| crystal | symmetry | system | functional | lowest optical phonon at the zone centre (negative if imaginary) [cm⁻¹] |
|---|---|---|---|---|
| wurtzite InP | P63mc | at 0.5 GPa | Vashishta (force field) | 76.63 |
| YGa3 | Pm-3m | - | LDA | 100.3 |
| GaSbSeTe2 | - | sheet, on the lattice of InSbSeTe2 | PBEsol | -28.12 |
| GaAlAsSb | P3m1 | - | PET-MAD-S 1.6 (machine-learned potential) | 56.86 |
| In$_{2}$PSb | P3m1 | - | PBE | 32.00 |
| RuIr | P-6m2 | -3.6% biaxial strain parallel to (0001) | PBE | 155.9 |
| GaAlSb$_{2}$ | P-4m2 | [110] axis strained by +3%, remaining dimensions unchanged | LDA | 60.28 |
| Mg$_{2}$PdZn | P4/mmm | [110] axis strained by -3%, remaining dimensions unchanged | PET-OMat-S (machine-learned potential) | 106.3 |